With DFT-r2SCAN, we obtain for Na4IrO5 in #79 (remark: the crystal is unstable) a reaction energy for O2 evolution of 2.02 eV per molecule.

With DFT-r2SCAN, we obtain for Na3PtO4 in P2/c (remark: the crystal is unstable) a reaction energy for O2 evolution of 1.17 eV per molecule.